Calculated properties

compound, case, method, remark, "longitudinal bulk acoustic wave velocity along the c axis, open circuit [km/s]"
wurtzite GaN with Sc on 33.3% of the cation sites, "(0001) film at +2% biaxial strain, one quasi-random Ga32Sc16N48 cell", r2SCAN+rVV10, not checked against measurements, 6.85